Relaxed structures from a DFT study of interstitial H near the interface of HfSiO4 on Si(001)

They can include metastable forms and reference structures, such as a clean host or a free molecule. Learned potentials proposed many of the starting structures, and made any amorphous part.

A periodic cell (H5Hf19O88Si123, charge -1), relaxed in r2SCAN:
235
Lattice="10.8885 0 0 0 10.8885 0 -1.2979 0.0441 32.6726" pbc="T T T"
O 3.538 6.833 0.042
Si 8.203 2.84 0.089
O 1.045 3.906 0.105
H 8.098 5.719 0.102
O 9.217 1.566 0.181
Si 0.221 5.3 0.398
Si 4.767 5.797 0.477
Si 5.517 10.199 0.493
Si 10.309 0.45 0.684
O 6.77 2.366 0.693
Si 2.502 7.93 0.741
Si 7.343 8.659 0.656
Si 2.161 2.898 0.786
Si 8.892 4.822 1.047
Si 6.242 1.223 1.764
Si 9.13 9.631 1.837
Si 3.752 4.169 1.914
Si 6.337 6.928 1.854
Si 3.744 9.527 1.901
Si 0.938 1.469 2.133
Si 1.054 6.726 2.062
Si 7.812 5.516 3.038
Si 2.374 0.016 3.243
Si 7.812 0.112 3.235
Si 5.042 2.674 3.202
Si 10.409 2.981 3.202
Si 10.495 8.2 3.184
Si 5.031 8.192 3.33
Si 2.428 5.432 3.413
Si 6.527 4.061 4.456
Si 9.146 6.812 4.526
Si 3.704 1.375 4.632
Si 9.233 1.467 4.568
Si 1.016 9.517 4.573
Si 6.463 9.585 4.594
Si 0.994 4.05 4.663
Si 3.761 6.82 4.72
Si 10.548 0.031 5.909
Si 7.845 2.758 5.93
Si 5.191 5.417 5.922
Si 10.539 5.488 5.934
Si 7.822 8.181 5.927
Si 5.104 0.035 5.968
Si 2.374 2.731 6.013
Si 2.366 8.195 5.997
Si 1.013 1.353 7.339
Si 6.483 1.404 7.299
Si 3.795 4.092 7.3
Si 9.191 4.124 7.311
Si 1 6.828 7.321
Si 6.492 6.808 7.321
Si 9.209 9.544 7.274
Si 3.745 9.561 7.34
Si 7.845 0.014 8.631
Si 2.41 5.467 8.631
Si 2.39 0.023 8.713
Si -0.337 2.747 8.676
Si 5.143 2.754 8.673
Si 7.853 5.468 8.704
Si -0.336 8.2 8.668
Si 5.114 8.177 8.678
Si 3.792 1.401 10.028
Si 9.177 1.371 10.02
Si 1.072 4.109 10.01
Si 3.739 6.814 10.036
Si 9.219 6.848 10.045
Si 6.508 9.546 10.024
Si 6.483 4.099 10.063
Si 1.029 9.525 10.052
Si 5.155 0.036 11.378
Si 7.821 2.704 11.415
Si 2.463 2.782 11.379
Si -0.28 5.487 11.365
Si 5.112 5.474 11.403
Si 2.392 8.167 11.424
Si 7.857 8.192 11.417
Si -0.347 10.898 11.37
Si 1.078 1.378 12.627
Si 9.226 4.112 12.66
Si 3.806 9.555 12.714
Si 6.462 1.355 12.841
Si 3.804 4.122 12.822
Si 1.044 6.804 12.819
Si 6.471 6.83 12.762
Si 9.207 9.56 12.795
Si -0.248 2.757 13.927
Si 2.42 0.041 14
Si 7.835 5.401 14.04
Si 5.15 8.247 14.136
Si 5.133 2.749 14.236
Si 2.448 5.478 14.201
Si -0.341 8.178 14.161
Si 7.83 10.868 14.207
Si 9.301 1.45 15.295
Si 1.041 4.035 15.417
Si 9.075 6.821 15.43
Si 1.135 9.565 15.404
Si 3.654 1.377 15.501
Si 3.843 6.872 15.546
Si 6.588 4.074 15.578
Si 6.51 9.492 15.681
Si -0.142 0.199 16.608
Si -0.509 5.303 16.582
Si 5.612 5.879 16.714
Si 8.348 2.97 16.797
Si 2.73 8.529 16.816
Si 4.891 10.79 16.817
Si 2.007 2.443 16.882
Si 7.314 7.543 16.89
O 9.349 4.209 17.255
O 0.889 1.278 17.376
O 3.842 9.643 17.529
H 9.968 10.347 17.631
O 0.32 6.179 17.673
O 5.365 0.814 18.104
O 8.206 2.047 18.108
H 5.237 5.526 18.105
O 2.076 8.205 18.284
O 2.387 2.974 18.366
O 7.635 7.532 18.505
Hf 0.598 7.156 19.311
O 3.17 0.637 19.625
Si 4.803 0.993 19.605
O -0.288 0.445 19.837
O 9.934 8.558 19.769
Hf 3.211 9.408 19.881
Hf 8.861 1.717 19.953
Hf 1.537 2.092 19.979
O 9.828 5.876 20.01
O -0.097 3.256 20.144
O 4.174 7.724 20.066
O 5.114 2.44 20.228
O 4.358 5.038 20.246
O 7.538 0.377 20.3
O 1.968 6.241 20.318
Hf 8.262 7.283 20.361
O 1.292 9.208 20.351
O 8.341 3.63 20.457
Si -0.208 9.837 20.508
O 5.228 10.531 20.467
Si 9.732 4.38 20.724
Si 3.541 6.364 20.724
Si 4.268 3.613 21.008
O 2.726 3.165 21.09
O 7.628 8.981 21.272
Si 6.647 10.355 21.439
O 7.076 6.217 21.656
O 1.418 0.94 21.884
O 3.204 9.751 22.046
O 9.363 1.656 22.099
O -0.606 9.9 22.069
O 9.988 4.722 22.297
O 3.656 6.574 22.302
O 9.329 7.353 22.349
O 4.937 3.878 22.495
O 5.769 9.238 22.604
Si 2.703 0.288 22.708
O 6.942 0.563 22.652
O 3.874 1.345 22.907
Si 8.054 1.658 23.118
Si 9.7 6.029 23.224
Hf 7.382 7.996 23.196
Hf -0.145 0.384 23.317
Hf 6.587 5.032 23.332
Hf 4.166 8.187 23.326
O 7.362 3.094 23.374
O 5.771 6.956 23.899
O 2.126 7.985 24.018
O 8.288 5.891 24.056
O 1.893 10.892 24.096
Hf 4.622 2.665 24.194
O 0.094 6.172 24.174
O 8.943 0.984 24.342
O 7.877 9.133 24.657
Si 1.392 6.807 24.883
O -0.194 10.002 24.94
O 5.691 1.281 25.036
O 5.672 4.373 25.167
O 2.508 5.668 25.209
O 4.031 9.211 25.163
O 3.065 3.114 25.311
Hf 1.803 9.421 25.724
Hf 8.91 10.31 25.794
Si 2.6 4.388 26.206
O 1.005 7.67 26.196
Si 5.949 1.085 26.6
Si 4.573 9.248 26.699
O 7.501 0.688 26.888
O -0.981 1.175 26.913
O 1.136 4.275 26.91
O 5.68 8.123 27.065
O 5.127 10.7 27.114
Hf 5.778 4.413 27.21
O 1.289 10.672 27.164
O 5.658 2.485 27.323
O 3.662 4.59 27.443
O 9.021 9.167 27.398
O 3.19 9.083 27.504
O 7.706 4.724 27.67
Si 0.286 0.795 27.794
O 1.201 2.027 28.393
Hf 8.492 1.097 28.636
Si 5.844 7.621 28.628
O 5.273 6.097 28.66
O 9.666 3.236 28.829
Hf 0.687 4.123 28.767
Si 8.746 4.631 28.914
Si 8.518 8.9 28.908
O -0.824 5.646 28.98
O 7.426 7.689 28.998
O -0.516 0.293 29.143
O 3.562 0.822 29.097
O 7.883 10.287 29.44
Si 2.345 1.696 29.608
O 1.723 5.737 29.607
O 4.925 8.527 29.58
O 7.282 2.121 29.688
O 5.333 3.783 29.702
Hf 3.377 9.756 29.687
Hf 3.766 5.011 29.763
O -1.052 8.537 29.829
O 2.47 3.308 29.91
O 1.624 8.804 29.905
O 7.841 4.606 30.261
Hf 0.295 7.073 30.349
Si 6.717 3.403 30.495
O 1.577 0.713 30.645
Hf 0.187 10.152 30.789
O 3.781 10.199 31.588
O 3.979 5.383 31.651
O -0.762 6.128 31.662
H 6.412 8.293 31.946
O -1.095 10.909 32.012
O 0.416 8.508 32.065
H 1.569 2.256 32.355

A periodic cell (H5Hf19O88Si123, charge -1), relaxed in r2SCAN:
235
Lattice="10.8885 0 0 0 10.8885 0 -1.2979 0.0441 32.6726" pbc="T T T"
O 1.229 3.937 0.047
O 9.226 1.459 0.103
Si 0.275 5.219 0.47
Si 5.634 10.236 0.453
Si 4.787 5.766 0.601
Si 7.432 8.644 0.64
Si 10.322 0.368 0.686
Si 8.109 2.522 0.676
Si 2.609 7.885 0.714
Si 2.286 2.888 0.773
Si 6.477 1.237 1.772
Si 9.353 4.19 1.76
Si 6.466 6.876 1.84
Si 3.864 9.503 1.855
Si 9.189 9.579 1.89
Si 1.035 1.406 2.045
Si 3.81 4.138 1.997
Si 1.142 6.72 2.06
Si 7.913 5.487 3.115
Si 5.199 2.67 3.18
Si 10.574 8.175 3.206
Si 2.473 10.876 3.215
Si 7.859 0.03 3.292
Si 10.59 2.84 3.309
Si 5.127 8.146 3.31
Si 2.495 5.441 3.443
Si 6.575 4.084 4.517
Si 3.806 1.368 4.593
Si 9.228 1.425 4.624
Si 9.215 6.827 4.58
Si 1.088 9.524 4.572
Si 6.506 9.536 4.644
Si 1.074 4.097 4.725
Si 3.83 6.832 4.741
Si 10.622 0.033 5.92
Si 5.143 0.029 5.976
Si 2.457 2.696 5.994
Si 7.887 2.769 5.971
Si 5.226 5.427 5.958
Si 10.57 5.499 5.982
Si 2.427 8.205 6.002
Si 7.886 8.167 5.973
Si 1.083 1.35 7.348
Si 6.522 1.394 7.314
Si 3.831 4.087 7.311
Si 1.06 6.838 7.336
Si 9.265 9.553 7.29
Si 9.243 4.118 7.352
Si 6.546 6.8 7.355
Si 3.794 9.562 7.36
Si 7.894 0.018 8.638
Si 2.455 5.466 8.637
Si 2.441 0.019 8.725
Si -0.278 2.737 8.683
Si 5.18 2.745 8.676
Si 7.902 5.462 8.728
Si -0.286 8.205 8.674
Si 5.16 8.172 8.688
Si 3.833 1.401 10.042
Si 9.222 1.371 10.028
Si 1.113 4.113 10.021
Si 3.78 6.813 10.045
Si 6.551 9.546 10.032
Si 6.518 4.094 10.073
Si 9.261 6.855 10.057
Si 1.072 9.527 10.066
Si 5.196 0.035 11.376
Si 7.859 2.7 11.412
Si 2.499 2.782 11.377
Si -0.244 5.489 11.363
Si 5.148 5.475 11.403
Si 2.431 8.163 11.423
Si 7.894 8.193 11.418
Si -0.313 10.897 11.369
Si 1.11 1.379 12.622
Si 9.256 4.116 12.655
Si 3.838 9.558 12.711
Si 6.499 1.353 12.842
Si 3.838 4.121 12.82
Si 1.078 6.806 12.819
Si 6.503 6.835 12.762
Si 9.239 9.562 12.798
Si -0.221 2.756 13.906
Si 2.448 0.044 13.981
Si 7.865 5.403 14.02
Si 5.178 8.251 14.121
Si 5.162 2.743 14.224
Si 2.478 5.477 14.185
Si -0.312 8.18 14.153
Si 7.861 10.868 14.204
Si 9.333 1.457 15.287
Si 1.063 4.035 15.396
Si 9.095 6.824 15.415
Si 1.161 9.581 15.395
Si 3.667 1.379 15.489
Si 3.869 6.876 15.527
Si 6.616 4.075 15.553
Si 6.527 9.493 15.673
Si -0.11 0.214 16.604
Si -0.495 5.294 16.551
Si 5.636 5.876 16.685
Si 8.362 2.977 16.768
Si 2.747 8.526 16.785
Si 4.902 10.791 16.801
Si 2.023 2.456 16.862
Si 7.325 7.543 16.853
O 9.373 4.202 17.246
O 0.91 1.292 17.416
O 3.848 9.643 17.538
H 9.998 10.349 17.618
O 0.323 6.164 17.666
O 5.355 0.822 18.099
O 8.191 2.068 18.096
H 5.259 5.522 18.077
O 2.093 8.191 18.267
O 2.394 3.003 18.352
O 7.628 7.546 18.485
Hf 0.58 7.17 19.274
O 3.143 0.646 19.612
Si 4.775 1.003 19.587
O -0.33 0.468 19.832
O 9.912 8.569 19.761
Hf 3.19 9.41 19.806
Hf 8.823 1.746 19.931
Hf 1.497 2.086 19.904
O 9.799 5.895 19.999
O -0.137 3.26 20.123
O 4.141 7.737 20.117
O 5.078 2.448 20.224
O 4.302 5.05 20.245
O 7.505 0.401 20.298
O 1.918 6.262 20.331
Hf 8.243 7.307 20.325
O 1.273 9.25 20.302
O 8.307 3.652 20.466
Si -0.23 9.855 20.485
O 5.195 10.54 20.456
Si 9.708 4.397 20.706
Si 3.488 6.371 20.738
Si 4.205 3.614 20.982
O 2.673 3.147 21.063
O 7.593 8.995 21.259
Si 6.612 10.369 21.418
O 7.037 6.233 21.637
O 1.366 0.951 21.88
O 3.159 9.757 22.043
O 9.317 1.667 22.115
O -0.628 9.902 22.052
O 9.969 4.737 22.282
O 3.598 6.559 22.324
O 9.283 7.366 22.356
O 4.873 3.883 22.479
O 6.895 0.562 22.649
O 5.731 9.244 22.592
Si 2.645 0.287 22.693
O 3.818 1.342 22.931
Si 7.995 1.667 23.117
Si 9.651 6.031 23.213
Hf 7.336 8.011 23.175
Hf -0.2 0.401 23.29
Hf 6.534 5.061 23.266
Hf 4.108 8.206 23.288
O 7.278 3.095 23.364
O 5.728 6.963 23.874
O 8.236 5.87 24.036
O 2.066 7.984 24.024
O 1.834 10.892 24.089
Hf 4.596 2.671 24.162
O 0.027 6.172 24.194
O 8.875 0.994 24.356
O 7.829 9.126 24.668
Si 1.325 6.816 24.887
O -0.251 10.025 24.95
O 5.695 1.321 25.033
O 3.969 9.215 25.148
O 5.624 4.401 25.16
O 2.425 5.662 25.239
O 3.046 3.116 25.329
Hf 1.731 9.435 25.705
Hf 8.85 10.319 25.789
Si 2.521 4.37 26.202
O 0.945 7.683 26.201
Si 5.904 1.107 26.596
Si 4.518 9.277 26.675
O 7.432 0.671 26.948
O 1.076 4.239 26.948
O -1.07 1.166 26.971
O 5.662 8.188 27.053
O 5.032 10.746 27.08
Hf 5.748 4.431 27.154
O 1.21 10.638 27.2
O 5.631 2.51 27.331
O 8.988 9.177 27.412
O 3.584 4.593 27.465
O 3.159 9.085 27.515
O 7.649 4.706 27.71
Si 0.2 0.754 27.827
O 1.113 1.996 28.42
O 5.206 6.126 28.592
Si 5.811 7.646 28.597
Hf 8.405 1.067 28.701
Hf 0.588 4.07 28.793
O 9.56 3.187 28.892
Si 8.487 8.873 28.909
Si 8.658 4.592 28.972
O -0.908 5.592 29.046
O 7.394 7.657 28.976
O 3.522 0.83 29.074
O -0.589 0.265 29.19
O 7.832 10.239 29.478
Si 2.298 1.679 29.596
O 5.233 3.826 29.626
Hf 3.655 5.033 29.571
O 1.647 5.702 29.637
O 4.901 8.512 29.589
Hf 3.361 9.756 29.678
O 7.163 2.053 29.815
O -1.082 8.489 29.836
O 2.419 3.306 29.869
O 1.624 8.781 29.92
O 7.726 4.551 30.308
Si 6.569 3.393 30.441
Hf 0.198 7.02 30.427
O 1.557 0.689 30.647
Hf 0.196 10.098 30.779
O 3.856 10.243 31.559
O 4.06 5.155 31.732
O -0.931 6.085 31.717
H 4.764 4.485 31.924
H 6.555 8.267 31.945
O 6.1 3.277 31.991
O -1.08 10.794 32.032
O 0.43 8.413 32.062
H 1.747 2.264 32.365
O 2.337 6.815 32.622

A periodic cell (H5Hf19O88Si123, charge +1), relaxed in HSE06:
235
Lattice="10.8885 0 0 0 10.8885 0 -1.2979 0.0441 32.6726" pbc="T T T"
O 3.664 6.782 0.033
O 9.239 1.454 0.137
O 1.221 3.938 0.078
Si 5.63 10.239 0.447
Si 0.271 5.223 0.467
Si 4.814 5.757 0.605
Si 7.434 8.653 0.643
Si 10.33 0.357 0.696
Si 8.119 2.523 0.672
Si 2.603 7.893 0.712
Si 2.284 2.886 0.771
Si 6.483 1.24 1.767
Si 9.355 4.193 1.762
Si 6.482 6.885 1.851
Si 3.861 9.514 1.859
Si 9.186 9.578 1.9
Si 1.04 1.406 2.049
Si 3.812 4.129 1.997
Si 1.134 6.725 2.059
Si 7.911 5.484 3.124
Si 5.207 2.672 3.185
Si 10.578 8.178 3.217
Si 2.473 10.874 3.227
Si 7.855 0.034 3.292
Si 10.594 2.842 3.308
Si 5.128 8.156 3.312
Si 2.491 5.441 3.439
Si 6.575 4.085 4.52
Si 3.809 1.371 4.587
Si 9.229 1.427 4.613
Si 9.215 6.826 4.577
Si 1.09 9.524 4.576
Si 6.508 9.54 4.639
Si 1.076 4.096 4.717
Si 3.829 6.833 4.727
Si 10.621 0.033 5.92
Si 5.148 0.022 5.976
Si 2.453 2.704 5.993
Si 7.887 2.769 5.97
Si 5.227 5.428 5.957
Si 10.578 5.492 5.981
Si 2.427 8.204 6.003
Si 7.877 8.172 5.97
Si 1.079 1.354 7.343
Si 6.522 1.394 7.309
Si 3.829 4.092 7.306
Si 9.242 4.117 7.348
Si 1.059 6.839 7.332
Si 9.26 9.556 7.285
Si 6.541 6.803 7.351
Si 3.792 9.562 7.357
Si 7.889 0.017 8.64
Si 2.45 5.466 8.64
Si 2.435 0.019 8.724
Si -0.279 2.74 8.687
Si 5.178 2.749 8.673
Si 7.895 5.46 8.727
Si -0.288 8.207 8.671
Si 5.16 8.178 8.692
Si 3.828 1.403 10.033
Si 9.219 1.372 10.023
Si 1.112 4.113 10.018
Si 3.777 6.816 10.039
Si 9.259 6.854 10.046
Si 6.548 9.55 10.029
Si 6.513 4.094 10.068
Si 1.066 9.528 10.06
Si 5.191 0.038 11.374
Si 7.853 2.701 11.413
Si 2.498 2.784 11.381
Si -0.246 5.489 11.361
Si 5.143 5.472 11.402
Si 2.425 8.166 11.423
Si 7.891 8.193 11.416
Si -0.316 10.897 11.372
Si 1.105 1.382 12.62
Si 9.251 4.118 12.648
Si 3.836 9.56 12.704
Si 6.491 1.356 12.836
Si 3.834 4.124 12.82
Si 1.074 6.804 12.813
Si 6.498 6.834 12.753
Si 9.233 9.562 12.792
Si -0.23 2.76 13.914
Si 2.448 0.046 13.986
Si 7.857 5.404 14.024
Si -0.317 8.176 14.146
Si 5.173 8.249 14.123
Si 5.158 2.749 14.227
Si 2.473 5.478 14.191
Si 7.848 10.866 14.199
Si 9.315 1.453 15.279
Si 1.056 4.042 15.399
Si 9.09 6.827 15.409
Si 1.157 9.567 15.375
Si 3.67 1.385 15.488
Si 3.865 6.878 15.528
Si 6.61 4.08 15.555
Si 6.519 9.496 15.668
Si -0.124 0.197 16.576
Si -0.499 5.308 16.559
Si 5.633 5.882 16.688
Si 8.36 2.975 16.777
Si 2.741 8.532 16.798
Si 4.895 10.793 16.809
Si 2.009 2.446 16.862
Si 7.327 7.551 16.862
O 9.363 4.208 17.218
O 0.906 1.27 17.337
O 3.843 9.648 17.511
H 9.998 10.338 17.601
O 0.309 6.186 17.657
O 5.349 0.816 18.1
O 8.203 2.07 18.095
H 5.255 5.525 18.076
O 2.356 2.982 18.348
O 2.079 8.212 18.261
O 7.639 7.552 18.475
Hf 0.582 7.178 19.283
O 3.146 0.655 19.612
Si 4.777 1.009 19.592
O -0.333 0.469 19.827
O 9.914 8.576 19.759
Hf 8.821 1.747 19.947
Hf 3.19 9.425 19.854
Hf 1.509 2.109 19.958
O 9.808 5.902 20
O -0.13 3.268 20.14
O 4.144 7.746 20.077
O 5.077 2.461 20.206
O 4.32 5.065 20.236
O 7.492 0.416 20.307
O 1.936 6.272 20.311
Hf 8.248 7.318 20.334
O 1.266 9.243 20.306
O 8.32 3.66 20.458
Si -0.232 9.861 20.488
O 5.19 10.551 20.466
Si 9.713 4.406 20.712
Si 3.503 6.389 20.719
Si 4.227 3.633 20.976
O 2.694 3.176 21.074
O 7.587 9.002 21.259
Si 6.61 10.376 21.429
O 7.051 6.247 21.637
O 1.373 0.961 21.881
O 3.156 9.765 22.045
O -0.623 9.915 22.049
O 9.313 1.667 22.115
O 9.966 4.75 22.284
O 3.611 6.596 22.299
O 9.286 7.375 22.345
O 4.893 3.89 22.469
O 5.731 9.251 22.598
Si 2.644 0.293 22.7
O 6.9 0.565 22.659
O 3.811 1.346 22.936
Si 7.998 1.671 23.122
Si 9.655 6.047 23.209
Hf 7.342 8.017 23.177
Hf -0.204 0.407 23.294
Hf 6.556 5.061 23.259
Hf 4.123 8.207 23.312
O 7.295 3.103 23.36
O 5.736 6.966 23.869
O 8.242 5.896 24.032
O 2.078 7.987 24.038
O 1.823 10.897 24.083
Hf 4.585 2.685 24.153
O 0.032 6.188 24.184
O 8.883 1.001 24.356
O 7.837 9.126 24.671
Si 1.323 6.823 24.89
O 5.687 1.355 25.038
O -0.256 10.04 24.953
O 5.63 4.41 25.14
O 3.951 9.226 25.172
O 3.044 3.129 25.326
O 2.417 5.669 25.251
Hf 1.71 9.445 25.7
Hf 8.839 10.324 25.791
Si 2.517 4.373 26.201
O 0.939 7.692 26.199
Si 5.899 1.131 26.596
Si 4.505 9.308 26.692
O 7.418 0.673 26.948
O 9.802 1.169 26.987
O 1.084 4.234 26.959
Hf 5.763 4.453 27.122
O 5.643 8.219 27.08
O 5.015 10.781 27.077
O 1.191 10.638 27.208
O 5.655 2.538 27.335
O 8.97 9.195 27.425
O 3.588 4.591 27.463
O 3.158 9.113 27.547
O 7.654 4.729 27.701
Si 0.185 0.753 27.834
O 1.097 1.993 28.432
O 5.201 6.122 28.578
Si 5.79 7.649 28.608
Hf 8.39 1.072 28.698
Hf 0.58 4.065 28.791
O 9.553 3.203 28.887
Si 8.462 8.888 28.914
Si 8.651 4.601 28.963
O 7.368 7.677 28.993
O 3.507 0.819 29.096
O -0.91 5.597 29.055
O -0.605 0.274 29.201
Hf 3.653 5.014 29.54
O 7.822 10.251 29.494
Si 2.283 1.672 29.599
O 4.863 8.475 29.619
O 5.219 3.83 29.667
O 1.646 5.701 29.657
Hf 3.342 9.743 29.672
O 7.166 2.064 29.831
O -1.105 8.493 29.84
O 2.413 3.3 29.861
O 1.595 8.779 29.922
O 7.72 4.563 30.299
Si 6.573 3.401 30.446
Hf 0.167 7.015 30.397
O 1.54 0.688 30.654
Hf 0.181 10.097 30.768
O 3.845 10.239 31.572
O 4.062 5.173 31.745
O -0.933 6.086 31.726
H 4.771 4.509 31.913
O 6.124 3.292 32.005
H 6.562 8.267 31.957
O 0.443 8.393 32.057
O -1.069 10.764 32.067
H 1.734 2.261 32.36

A periodic cell (H5Hf19O88Si123, net moment 1 μB), relaxed in HSE06:
235
Lattice="10.8885 0 0 0 10.8885 0 -1.2979 0.0441 32.6726" pbc="T T T"
O 3.584 6.833 0.081
O 9.28 1.51 0.236
O 1.08 3.915 0.199
H 8.063 5.498 0.192
Si 4.817 5.793 0.443
Si 0.211 5.276 0.454
Si 5.621 10.266 0.477
Si 8.055 2.535 0.569
Si 10.347 0.373 0.72
Si 2.542 7.939 0.734
Si 7.404 8.661 0.676
Si 2.228 2.906 0.799
Si 8.884 4.671 1.145
Si 6.485 1.266 1.785
Si 3.828 4.169 1.908
Si 6.398 6.908 1.858
Si 3.832 9.539 1.875
Si 9.176 9.59 1.901
Si 1.048 1.391 2.091
Si 1.088 6.744 2.072
Si 7.864 5.526 3.112
Si 5.176 2.701 3.157
Si 10.552 8.193 3.236
Si 7.838 0.032 3.297
Si 5.08 8.177 3.322
Si 2.476 10.873 3.267
Si 10.636 2.731 3.441
Si 2.493 5.445 3.391
Si 6.564 4.086 4.501
Si 3.807 1.395 4.592
Si 9.194 6.828 4.577
Si 1.073 9.524 4.595
Si 6.486 9.541 4.641
Si 9.191 1.388 4.668
Si 1.086 4.122 4.718
Si 3.801 6.829 4.726
Si 5.218 5.429 5.947
Si 5.141 0.035 5.979
Si 10.609 0.011 5.958
Si 2.45 2.714 6.004
Si 7.86 2.774 5.979
Si 10.567 5.499 5.978
Si 2.408 8.196 6.014
Si 7.856 8.169 5.974
Si 1.069 1.361 7.348
Si 6.509 1.396 7.324
Si 3.829 4.098 7.314
Si 9.231 4.119 7.345
Si 1.043 6.836 7.344
Si 9.242 9.536 7.307
Si 6.524 6.801 7.353
Si 3.781 9.566 7.353
Si 7.878 0.015 8.649
Si 2.441 5.465 8.646
Si 2.425 0.02 8.726
Si -0.292 2.743 8.69
Si 5.167 2.75 8.686
Si 7.884 5.46 8.727
Si -0.302 8.196 8.69
Si 5.146 8.18 8.692
Si 3.817 1.4 10.039
Si 9.211 1.37 10.028
Si 1.103 4.11 10.021
Si 3.767 6.817 10.043
Si 6.536 9.546 10.034
Si 6.507 4.094 10.074
Si 9.245 6.845 10.058
Si 1.057 9.527 10.064
Si 5.181 0.035 11.379
Si 7.846 2.698 11.418
Si 2.488 2.781 11.385
Si -0.255 5.482 11.368
Si 5.136 5.473 11.405
Si 2.417 8.165 11.428
Si 7.88 8.189 11.422
Si -0.323 10.895 11.376
Si 1.099 1.378 12.625
Si 9.245 4.112 12.655
Si 3.83 9.555 12.71
Si 6.483 1.352 12.839
Si 3.827 4.122 12.821
Si 1.066 6.8 12.815
Si 6.49 6.83 12.76
Si 9.226 9.557 12.795
Si -0.234 2.755 13.919
Si 2.442 0.041 13.99
Si 7.851 5.398 14.029
Si -0.324 8.17 14.148
Si 5.167 8.245 14.13
Si 5.152 2.746 14.228
Si 2.467 5.475 14.194
Si 7.84 10.86 14.2
Si 9.308 1.446 15.276
Si 1.054 4.035 15.403
Si 9.085 6.821 15.413
Si 1.152 9.558 15.376
Si 3.669 1.38 15.489
Si 3.858 6.873 15.532
Si 6.606 4.073 15.56
Si 6.517 9.489 15.674
Si -0.131 0.188 16.57
Si -0.5 5.302 16.562
Si 5.627 5.877 16.691
Si 8.358 2.966 16.78
Si 2.737 8.529 16.803
Si 4.894 10.788 16.811
Si 2.007 2.436 16.862
Si 7.325 7.54 16.872
O 9.36 4.203 17.217
O 0.901 1.262 17.32
O 3.842 9.644 17.504
H 9.989 10.332 17.596
O 0.311 6.18 17.656
O 5.353 0.811 18.099
O 8.21 2.053 18.091
H 5.246 5.516 18.077
O 2.36 2.964 18.347
O 2.074 8.207 18.261
O 7.64 7.53 18.48
Hf 0.591 7.162 19.291
O 3.159 0.645 19.614
Si 4.789 0.999 19.597
O -0.317 0.446 19.819
O 9.922 8.556 19.757
Hf 8.839 1.722 19.946
Hf 3.201 9.417 19.88
Hf 1.529 2.105 19.979
O 9.82 5.881 20
O -0.111 3.257 20.144
O 4.157 7.733 20.053
O 5.093 2.448 20.214
O 4.349 5.05 20.247
O 7.508 0.391 20.293
O 1.96 6.251 20.297
Hf 8.248 7.286 20.348
O 1.275 9.215 20.318
O 8.335 3.638 20.443
Si -0.224 9.84 20.487
O 5.206 10.539 20.462
Si 9.723 4.387 20.715
Si 3.526 6.377 20.712
Si 4.255 3.622 20.998
O 2.714 3.18 21.077
O 7.595 8.982 21.253
Si 6.627 10.36 21.428
O 7.059 6.229 21.651
O 1.393 0.949 21.871
O 3.177 9.765 22.04
O -0.613 9.902 22.047
O 9.338 1.653 22.095
O 9.969 4.734 22.286
O 3.628 6.6 22.287
O 9.296 7.358 22.33
O 4.914 3.874 22.49
O 6.928 0.557 22.644
O 5.743 9.242 22.598
Si 2.671 0.298 22.698
O 3.826 1.363 22.913
Si 8.029 1.659 23.112
Si 9.665 6.038 23.207
Hf 7.349 7.995 23.174
Hf -0.176 0.388 23.296
Hf 6.565 5.029 23.32
Hf 4.141 8.195 23.327
O 7.35 3.098 23.361
O 5.742 6.959 23.881
O 8.258 5.897 24.04
O 2.094 7.988 24.018
O 1.852 10.895 24.078
Hf 4.572 2.683 24.198
O 0.045 6.196 24.166
O 8.918 0.981 24.335
O 7.865 9.11 24.651
Si 1.343 6.82 24.873
O -0.225 10.016 24.934
O 5.664 1.286 24.994
O 5.63 4.382 25.147
O 2.431 5.661 25.204
O 3.968 9.205 25.182
O 3.012 3.121 25.324
Hf 1.751 9.434 25.705
Hf 8.871 10.301 25.776
Si 2.526 4.392 26.201
O 0.966 7.684 26.187
Si 5.914 1.091 26.553
Si 4.521 9.277 26.709
O 7.451 0.664 26.879
O -1.038 1.166 26.935
O 1.073 4.268 26.929
O 5.649 8.178 27.079
O 5.057 10.742 27.084
O 5.626 2.499 27.248
Hf 5.708 4.425 27.207
O 1.244 10.676 27.163
O 3.591 4.628 27.431
O 8.989 9.181 27.407
O 3.161 9.11 27.547
Si 0.234 0.779 27.801
O 7.62 4.713 27.754
O 1.134 2.02 28.408
Hf 8.435 1.071 28.629
Si 5.8 7.664 28.634
O 5.178 6.163 28.657
Hf 0.596 4.098 28.771
O 9.573 3.187 28.874
Si 8.485 8.891 28.904
Si 8.641 4.567 28.998
O 7.386 7.689 28.998
O 3.522 0.852 29.104
O -0.93 5.582 29.079
O -0.557 0.277 29.155
O 5.24 3.814 29.479
O 7.865 10.267 29.467
Si 2.295 1.708 29.606
O 7.144 2.048 29.645
O 1.632 5.731 29.605
O 4.919 8.584 29.604
Hf 3.677 5.059 29.701
Hf 3.36 9.788 29.694
O -1.079 8.508 29.824
O 2.396 3.323 29.899
O 1.613 8.807 29.942
O 7.71 4.468 30.337
Si 6.515 3.329 30.352
Hf 0.215 7.044 30.383
O 1.552 0.705 30.646
Hf 0.178 10.127 30.764
O 3.964 5.397 31.598
O 3.839 10.266 31.6
O -0.839 6.101 31.716
O 6.014 2.967 31.83
H 6.519 8.287 31.983
O 0.411 8.458 32.069
O -1.07 10.827 32.06
H 1.589 2.275 32.337
